With DFT-PBEsol, we obtain for the (10-10) surface of hcp Pb (P63/mmc) (12.0 Å film) a surface energy of 0.4 J/m2. When Pb (fcc, Fm-3m) is measured, the mean surface energy is 0.56 J/m².